Calculated properties

Q: What does a mean-field microkinetic model on r²SCAN+rVV10//rev-vdW-DF2 (worse than guessing on published processes) give for thermal ALD of CoSi2 on Co/Si-terminated CoSi2(110) from Co(CH2CHCH2)(CO)3, then SiH3N(CH3)2 (doses: 10 Pa for 2 s then 100 Pa for 10 s, with 5 s purges) (remark: this model missed its lab check; the model has no sink for the precursor's carbon, so any that stays limits growth; no growth of CoSi2, with solid C favoured; that may be false, as this functional puts deposition too far uphill)?
A: The net Co growth per cycle (400 °C) is 0.00 atoms/nm² and the net Si growth per cycle (400 °C) is 0.00 atoms/nm².

Q: What does a mean-field microkinetic model on rev-vdW-DF2 (worse than guessing on published processes) give for thermal ALD of Co on Co(0001) from Co(iPr-amd)2, then Zn(C2H5)2 (doses: 10 Pa for 2 s then 100 Pa for 10 s, with 5 s purges, iPr-amd: N,N'-diisopropylacetamidinate) (remark: this model missed its lab check; the precursor already loosens a ligand as it lands; the model has no sink for the precursor's carbon, so any that stays limits growth; saturation is unsure, as dense layers rebuild the surface; no growth of Co, with solid C favoured; that may be false, as this functional puts deposition too far uphill)?
A: The net Co growth per cycle (200 °C) is 0.00 atoms/nm², the net Co growth per cycle (300 °C) is 0.00 atoms/nm² and the net Co growth per cycle (400 °C) is 0.00 atoms/nm².